Relaxed structures from a DFT study of interstitial Mg at the perfect basal screw dislocation in AlN (P63mc)

They can include metastable forms and reference structures, such as a clean host or a free molecule. Learned potentials proposed many of the starting structures, and made any amorphous part.

The defect in the perfect supercell (Al288MgN288, charge +2), relaxed in r2SCAN:
577
Lattice="16.144 -14.9349 0 16.144 14.9349 0 0 0 12.4276" pbc="T T T"
Al 14.329 -12.461 0.017
N 14.356 -10.564 0.002
N 19.746 -10.507 0.007
Al 12.555 -9.97 0.004
Al 17.934 -9.937 0.011
N 12.566 -8.073 0.002
N 17.939 -8.057 0.003
Al 8.982 -7.488 0.001
Al 14.354 -7.472 0.007
Al 19.732 -7.46 0.005
N 8.985 -5.588 0
N 14.36 -5.578 0.003
N 19.732 -5.57 0.002
N 25.102 -5.584 0.001
Al 7.196 -5.012 0.006
Al 12.567 -4.991 0.001
Al 17.939 -4.977 0.003
Al 23.314 -4.981 0.002
N 7.201 -3.11 0.009
N 12.566 -3.093 0
N 17.938 -3.082 0.001
N 23.312 -3.086 0.001
N 28.69 -3.094 0
Al 9 -2.518 0.003
Al 14.359 -2.497 0.001
Al 19.731 -2.489 0.002
Al 25.103 -2.499 0.002
N 9.003 -0.615 0.005
N 14.358 -0.598 0.001
N 19.731 -0.591 0.001
N 25.107 -0.6 0.001
N 30.517 -0.61 -0.001
Al 7.233 -0.032 0.018
Al 12.568 -0.013 0.001
Al 17.939 -0.002 0.001
Al 23.314 -0.006 0.001
Al 28.698 -0.024 0.003
N 12.555 1.887 -0.001
N 17.937 1.899 0
N 23.317 1.894 0.001
N 28.698 1.877 0.005
Al 14.35 2.481 0
Al 19.73 2.487 0
Al 25.11 2.477 0.002
N 14.345 4.383 0
N 19.73 4.39 -0.001
N 25.117 4.378 0.001
Al 7.169 4.962 0.001
Al 12.55 4.961 0
Al 17.936 4.975 0
Al 23.323 4.967 0.001
N 12.546 6.861 0
N 17.937 6.884 0.001
N 23.327 6.871 -0.001
Al 8.961 7.453 0
Al 19.728 7.468 0
Al 12.54 9.937 0.001
Al 17.928 9.976 0.012
N 17.92 11.961 0.033
Al 14.336 12.419 0.009
Al 3.636 2.595 0.099
Mg 1.656 -0.621 0.24
Al 17.046 -12.5 1.544
N 17.054 -10.593 1.542
N 4.49 -3.081 1.541
N 6.277 -0.608 1.538
Al 4.49 -0.004 1.528
N 20.63 6.877 1.547
N 15.253 -13.069 1.552
N 11.665 -10.564 1.556
Al 15.253 -9.977 1.557
Al 20.644 -9.933 1.579
N 9.876 -8.073 1.555
N 15.257 -8.08 1.554
N 20.628 -8.054 1.56
Al 11.669 -7.485 1.556
Al 17.042 -7.467 1.56
Al 22.424 -7.469 1.556
N 6.282 -5.58 1.552
N 11.673 -5.586 1.554
N 17.046 -5.575 1.556
N 22.419 -5.576 1.554
Al 9.882 -5 1.555
Al 15.253 -4.983 1.556
Al 20.627 -4.98 1.557
Al 25.998 -4.994 1.555
N 9.882 -3.1 1.556
N 15.253 -3.087 1.554
N 20.625 -3.084 1.555
N 25.997 -3.094 1.554
Al 6.297 -2.514 1.553
Al 11.676 -2.506 1.555
Al 17.044 -2.491 1.555
Al 22.417 -2.493 1.555
Al 27.787 -2.51 1.558
N 11.673 -0.606 1.556
N 17.044 -0.593 1.554
N 22.418 -0.595 1.554
N 27.795 -0.608 1.553
Al 9.888 -0.02 1.56
Al 15.252 -0.006 1.554
Al 20.626 -0.002 1.554
Al 25.999 -0.014 1.553
Al 31.327 -0.037 1.614
N 4.496 1.892 1.57
N 9.861 1.88 1.55
N 15.247 1.894 1.553
N 20.627 1.898 1.554
N 26.007 1.886 1.556
Al 6.298 2.477 1.568
Al 11.66 2.473 1.552
Al 17.04 2.485 1.553
Al 22.421 2.483 1.554
Al 27.796 2.472 1.559
N 6.276 4.37 1.556
N 11.65 4.371 1.552
N 17.038 4.388 1.552
N 22.423 4.385 1.553
Al 9.859 4.96 1.553
Al 15.243 4.968 1.554
Al 20.629 4.971 1.551
Al 26.014 4.963 1.556
N 9.853 6.858 1.553
N 15.242 6.874 1.554
Al 11.648 7.447 1.554
Al 22.428 7.45 1.554
Al 17.035 7.459 1.552
N 11.647 9.347 1.554
N 17.033 9.377 1.554
Al 15.209 9.904 1.561
Al 20.637 9.938 1.556
N 15.181 11.789 1.571
Al 16.949 12.328 1.692
N 16.857 14.189 1.846
N 17.942 -13.07 3.106
Al 14.348 -12.469 3.114
N 14.36 -10.572 3.109
N 19.733 -10.567 3.108
Al 12.561 -9.976 3.109
Al 17.937 -9.977 3.107
N 12.567 -8.078 3.108
N 17.938 -8.081 3.107
N 23.311 -8.074 3.109
Al 8.978 -7.486 3.107
Al 14.358 -7.484 3.109
Al 19.728 -7.468 3.114
N 8.978 -5.585 3.105
N 14.361 -5.586 3.108
N 19.73 -5.576 3.11
N 25.103 -5.585 3.108
Al 7.187 -5.001 3.106
Al 12.569 -4.995 3.108
Al 17.939 -4.98 3.11
Al 23.313 -4.985 3.11
N 7.184 -3.097 3.102
N 12.568 -3.095 3.107
N 17.939 -3.084 3.108
N 23.309 -3.089 3.109
N 28.668 -3.107 3.117
Al 3.584 -2.522 3.104
Al 8.984 -2.513 3.105
Al 14.36 -2.498 3.108
Al 19.731 -2.491 3.109
Al 25.101 -2.501 3.109
N 3.573 -0.613 3.073
N 8.973 -0.611 3.103
N 14.358 -0.599 3.108
N 19.732 -0.593 3.108
N 25.104 -0.602 3.107
N 30.42 -0.618 3.146
Al 7.184 -0.025 3.103
Al 12.567 -0.013 3.108
Al 17.94 -0.002 3.107
Al 23.312 -0.007 3.107
Al 28.654 -0.016 3.124
N 7.179 1.874 3.109
N 12.555 1.886 3.106
N 17.937 1.898 3.107
N 23.317 1.893 3.108
N 28.697 1.884 3.111
Al 3.587 2.473 3.126
Al 8.976 2.47 3.109
Al 14.35 2.479 3.106
Al 19.731 2.485 3.107
Al 25.11 2.477 3.109
N 8.964 4.367 3.108
N 14.344 4.379 3.105
N 19.731 4.388 3.105
N 25.117 4.377 3.108
Al 7.178 4.967 3.112
Al 12.548 4.959 3.107
Al 17.936 4.969 3.106
Al 23.323 4.965 3.108
N 12.542 6.857 3.108
N 17.936 6.875 3.105
N 23.325 6.867 3.106
Al 14.335 7.438 3.113
Al 19.736 7.445 3.106
Al 8.962 7.453 3.109
N 14.329 9.334 3.118
N 19.741 9.347 3.103
Al 12.535 9.93 3.113
Al 17.942 9.9 3.129
Al 14.304 12.418 3.125
Al 1.763 -0.038 3.163
N 17.952 11.786 3.155
Al 4.488 -0.033 4.641
N 15.251 -13.069 4.667
Al 17.034 -12.47 4.665
N 11.667 -10.563 4.664
N 17.047 -10.576 4.666
Al 15.25 -9.976 4.664
Al 20.63 -9.965 4.663
N 9.875 -8.073 4.66
N 15.255 -8.08 4.663
N 20.624 -8.073 4.664
Al 11.67 -7.486 4.661
Al 17.044 -7.481 4.662
Al 22.418 -7.475 4.662
N 6.286 -5.583 4.657
N 11.671 -5.587 4.66
N 17.047 -5.584 4.662
N 22.416 -5.58 4.662
Al 9.879 -5 4.658
Al 15.255 -4.989 4.661
Al 20.626 -4.981 4.663
Al 25.995 -4.995 4.664
N 4.493 -3.096 4.652
N 9.877 -3.098 4.656
N 15.255 -3.091 4.66
N 20.624 -3.085 4.662
N 25.988 -3.097 4.665
Al 6.29 -2.516 4.654
Al 11.673 -2.507 4.658
Al 17.045 -2.491 4.661
Al 22.416 -2.494 4.663
Al 27.775 -2.51 4.667
N 0.881 -0.625 4.7
N 6.277 -0.613 4.652
N 11.666 -0.606 4.658
N 17.045 -0.593 4.661
N 22.418 -0.596 4.662
N 27.769 -0.609 4.672
Al 9.876 -0.021 4.656
Al 15.254 -0.006 4.66
Al 20.626 -0.003 4.661
Al 25.986 -0.012 4.667
Al 31.367 -0.039 4.666
N 4.486 1.868 4.661
N 9.867 1.878 4.659
N 15.246 1.894 4.66
N 20.627 1.897 4.661
N 26.007 1.888 4.664
Al 6.284 2.469 4.659
Al 11.662 2.473 4.66
Al 17.041 2.483 4.66
Al 22.421 2.48 4.661
Al 27.799 2.475 4.665
N 6.274 4.366 4.662
N 11.653 4.371 4.662
N 17.039 4.385 4.66
N 22.425 4.381 4.66
Al 9.862 4.961 4.662
Al 15.241 4.958 4.662
Al 20.631 4.965 4.66
Al 26.015 4.962 4.662
N 9.853 6.858 4.662
N 15.237 6.856 4.664
N 20.633 6.866 4.659
Al 11.647 7.446 4.663
Al 17.03 7.435 4.664
Al 22.429 7.449 4.659
N 11.642 9.344 4.665
N 17.027 9.331 4.667
Al 15.233 9.924 4.663
Al 20.638 9.931 4.656
N 15.236 11.83 4.664
Al 17.029 12.409 4.676
N 17.946 -13.066 6.238
Al 14.349 -12.469 6.216
N 14.363 -10.573 6.221
N 19.733 -10.57 6.218
Al 12.562 -9.975 6.217
Al 17.94 -9.976 6.218
N 12.568 -8.077 6.215
N 17.938 -8.082 6.22
N 23.31 -8.075 6.217
Al 8.978 -7.487 6.212
Al 14.358 -7.482 6.215
Al 19.729 -7.472 6.214
N 8.979 -5.586 6.211
N 14.361 -5.586 6.214
N 19.73 -5.579 6.216
N 25.101 -5.585 6.218
Al 7.189 -5.003 6.207
Al 12.569 -4.995 6.212
Al 17.94 -4.979 6.213
Al 23.311 -4.987 6.216
N 7.187 -3.098 6.205
N 12.569 -3.096 6.21
N 17.939 -3.084 6.214
N 23.308 -3.09 6.217
N 28.68 -3.102 6.216
Al 3.59 -2.527 6.201
Al 8.986 -2.514 6.208
Al 14.36 -2.498 6.212
Al 19.731 -2.49 6.215
Al 25.099 -2.502 6.219
N 3.586 -0.617 6.211
N 8.975 -0.612 6.209
N 14.359 -0.599 6.212
N 19.732 -0.591 6.215
N 25.101 -0.602 6.221
N 30.46 -0.619 6.212
Al 1.795 -0.029 6.179
Al 7.188 -0.027 6.2
Al 12.569 -0.014 6.209
Al 17.939 -0.002 6.215
Al 23.31 -0.007 6.218
Al 28.671 -0.021 6.214
N 7.177 1.873 6.211
N 12.555 1.886 6.214
N 17.936 1.898 6.215
N 23.316 1.893 6.216
N 28.703 1.88 6.219
Al 3.594 2.474 6.201
Al 8.976 2.47 6.21
Al 14.35 2.477 6.215
Al 19.731 2.483 6.215
Al 25.109 2.477 6.216
N 8.962 4.367 6.215
N 14.344 4.377 6.217
N 19.732 4.385 6.215
N 25.117 4.376 6.215
Al 7.176 4.965 6.212
Al 12.55 4.96 6.216
Al 17.937 4.965 6.216
Al 23.323 4.964 6.214
N 12.544 6.859 6.217
N 17.938 6.868 6.218
N 23.326 6.865 6.212
Al 14.337 7.443 6.215
Al 19.735 7.445 6.212
Al 8.961 7.452 6.216
N 14.334 9.344 6.215
N 19.736 9.35 6.21
Al 12.538 9.932 6.215
Al 17.938 9.911 6.207
N 17.946 11.81 6.207
Al 14.321 12.414 6.21
N 0.834 -0.671 7.654
Al 4.506 -0.019 7.739
Al 31.341 -0.034 7.746
Al 17.009 12.357 7.719
N 15.261 -13.069 7.785
Al 17.039 -12.481 7.777
N 11.665 -10.565 7.769
N 17.057 -10.595 7.792
Al 15.25 -9.974 7.772
Al 20.636 -9.952 7.756
N 9.876 -8.074 7.766
N 15.259 -8.079 7.77
N 20.625 -8.068 7.77
Al 11.669 -7.484 7.766
Al 17.042 -7.464 7.765
Al 22.421 -7.474 7.769
N 6.285 -5.584 7.761
N 11.674 -5.586 7.765
N 17.046 -5.574 7.767
N 22.416 -5.58 7.771
Al 9.883 -5.002 7.762
Al 15.253 -4.982 7.766
Al 20.627 -4.978 7.767
Al 25.997 -4.994 7.77
N 4.495 -3.09 7.759
N 9.885 -3.102 7.756
N 15.253 -3.086 7.766
N 20.624 -3.083 7.768
N 25.997 -3.094 7.771
Al 6.3 -2.524 7.756
Al 11.678 -2.507 7.761
Al 17.045 -2.491 7.767
Al 22.416 -2.493 7.77
Al 27.787 -2.509 7.77
N 6.285 -0.615 7.767
N 11.677 -0.606 7.761
N 17.044 -0.593 7.768
N 22.417 -0.594 7.771
N 27.795 -0.608 7.775
Al 9.893 -0.02 7.752
Al 15.252 -0.007 7.767
Al 20.625 -0.002 7.77
Al 25.999 -0.014 7.772
N 4.494 1.876 7.757
N 9.861 1.88 7.767
N 15.247 1.893 7.768
N 20.627 1.899 7.77
N 26.008 1.886 7.769
Al 6.296 2.474 7.754
Al 11.661 2.474 7.767
Al 17.04 2.484 7.769
Al 22.421 2.482 7.769
Al 27.796 2.472 7.768
N 6.272 4.366 7.768
N 11.651 4.372 7.77
N 17.038 4.387 7.771
N 22.424 4.384 7.768
Al 9.86 4.961 7.769
Al 15.242 4.965 7.769
Al 20.63 4.968 7.768
Al 26.013 4.962 7.767
N 9.854 6.858 7.771
N 15.24 6.868 7.77
N 20.631 6.872 7.769
Al 11.649 7.448 7.77
Al 17.034 7.448 7.768
Al 22.429 7.447 7.764
N 11.647 9.348 7.772
N 17.032 9.357 7.769
Al 15.226 9.92 7.766
Al 20.639 9.929 7.757
N 15.223 11.822 7.766
Al 1.723 -0.191 9.111
Al 14.327 -12.457 9.318
N 14.354 -10.564 9.323
N 19.731 -10.554 9.324
Al 12.553 -9.969 9.321
Al 17.939 -9.93 9.317
N 12.566 -8.073 9.321
N 17.942 -8.055 9.32
N 23.307 -8.08 9.326
Al 8.982 -7.49 9.32
Al 14.353 -7.471 9.317
Al 19.733 -7.454 9.318
N 8.987 -5.59 9.318
N 14.36 -5.578 9.319
N 19.732 -5.567 9.322
N 25.101 -5.585 9.323
Al 7.198 -5.016 9.307
Al 12.566 -4.991 9.319
Al 17.938 -4.975 9.321
Al 23.313 -4.982 9.322
N 7.207 -3.116 9.297
N 12.567 -3.093 9.318
N 17.938 -3.081 9.321
N 23.311 -3.086 9.323
N 28.691 -3.095 9.324
Al 3.6 -2.545 9.303
Al 9.004 -2.52 9.309
Al 14.359 -2.497 9.32
Al 19.73 -2.489 9.322
Al 25.103 -2.499 9.324
N 3.577 -0.589 9.343
N 9.012 -0.617 9.304
N 14.358 -0.598 9.32
N 19.731 -0.591 9.323
N 25.108 -0.6 9.326
N 30.501 -0.607 9.327
Al 7.248 -0.031 9.28
Al 12.568 -0.014 9.318
Al 17.939 -0.002 9.322
Al 23.314 -0.006 9.324
Al 28.69 -0.021 9.326
N 7.158 1.865 9.324
N 12.555 1.886 9.32
N 17.937 1.899 9.322
N 23.318 1.894 9.323
N 28.697 1.879 9.323
Al 3.628 2.526 9.257
Al 8.973 2.47 9.322
Al 14.35 2.479 9.322
Al 19.73 2.487 9.323
Al 25.11 2.477 9.323
N 8.955 4.365 9.323
N 14.345 4.381 9.323
N 19.73 4.391 9.323
N 25.117 4.378 9.322
Al 7.17 4.96 9.322
Al 12.55 4.963 9.322
Al 17.936 4.974 9.324
Al 23.323 4.967 9.321
N 12.548 6.863 9.324
N 17.936 6.884 9.326
N 23.327 6.87 9.32
Al 14.34 7.449 9.323
Al 8.961 7.452 9.323
Al 19.734 7.455 9.319
N 14.34 9.353 9.327
N 19.735 9.369 9.317
Al 12.541 9.937 9.323
Al 17.937 9.929 9.312
N 17.942 11.854 9.297
Al 14.332 12.423 9.319
N 17.991 -13.154 9.429
N 0.975 -0.56 10.776
Al 4.721 -0.192 10.819
Al 17.03 12.41 10.832
N 15.23 -13.041 10.878
Al 16.934 -12.344 10.889
N 11.667 -10.564 10.877
N 17.033 -10.509 10.868
Al 15.22 -9.935 10.876
Al 20.633 -9.929 10.872
N 9.877 -8.074 10.874
N 15.248 -8.055 10.876
N 20.625 -8.054 10.872
Al 11.669 -7.482 10.875
Al 17.04 -7.46 10.877
Al 22.422 -7.463 10.875
N 6.29 -5.573 10.871
N 11.674 -5.584 10.874
N 17.046 -5.571 10.875
N 22.418 -5.573 10.876
Al 9.882 -5.001 10.873
Al 15.251 -4.983 10.875
Al 20.627 -4.975 10.876
Al 25.997 -4.992 10.876
N 4.518 -3.078 10.854
N 9.881 -3.099 10.871
N 15.252 -3.087 10.874
N 20.625 -3.081 10.876
N 26 -3.093 10.876
Al 6.356 -2.576 10.862
Al 11.677 -2.506 10.873
Al 17.044 -2.491 10.875
Al 22.417 -2.491 10.876
Al 27.79 -2.507 10.877
N 6.433 -0.668 10.852
N 11.675 -0.606 10.873
N 17.044 -0.593 10.875
N 22.419 -0.594 10.876
N 27.802 -0.607 10.879
Al 9.891 -0.024 10.871
Al 15.252 -0.006 10.874
Al 20.626 -0.001 10.876
Al 26.004 -0.013 10.878
Al 31.403 -0.002 10.87
N 4.373 1.781 10.884
N 9.861 1.876 10.873
N 15.247 1.895 10.875
N 20.627 1.899 10.875
N 26.009 1.887 10.877
Al 6.279 2.453 10.876
Al 11.661 2.473 10.874
Al 17.041 2.485 10.875
Al 22.42 2.484 10.876
Al 27.798 2.472 10.878
N 6.249 4.34 10.874
N 11.65 4.371 10.874
N 17.039 4.388 10.876
N 22.422 4.387 10.875
Al 9.86 4.962 10.875
Al 15.245 4.969 10.875
Al 20.629 4.975 10.876
Al 26.014 4.962 10.876
N 9.855 6.858 10.875
N 15.248 6.874 10.875
N 20.63 6.886 10.876
Al 11.649 7.451 10.876
Al 17.038 7.467 10.879
Al 22.431 7.452 10.874
N 11.646 9.351 10.876
N 17.043 9.391 10.883
Al 15.233 9.939 10.876
Al 20.644 9.931 10.866
N 15.249 11.854 10.874
Al 2.597 0.828 11.057
N 3.642 -0.56 12.302
N 17.988 -13.018 12.352
N 23.307 -8.078 12.425
Al 3.634 -2.526 12.406
N 7.158 1.866 12.422
Al 8.972 2.47 12.425
N 8.955 4.365 12.425
Al 14.338 7.446 12.425
N 14.335 9.346 12.421
N 19.722 9.393 12.423
